DFT results

crystal & case & functional & remark & sulfur absorption energy from H2S gas with release of H2 gas (positive = endothermic) [eV] & energy relative to adsorbed S [eV] \\
\hline
interstitial S atom beneath the Ta(110) surface & S coverage of 1.6 atoms/nm², most favorable site at most 2.15 Å beneath the surface & BEEF-vdW on rescaled rev-vdW-DF2 geometries & the same calculation in rev-vdW-DF2 missed its lab check on pure metals; a host atom moved far off its site & -0.08 & 3.26 \\